Calculations on SmRh3C [Pm-3m] with r2SCAN (remark: doubtful: the cell isn't fully relaxed) yield a magnetic moment of 1.03 μB/atom.
With LDA, we obtain for the V-Hg compound V3Hg [Pm-3n] a magnetic moment of 0.23 μB/atom.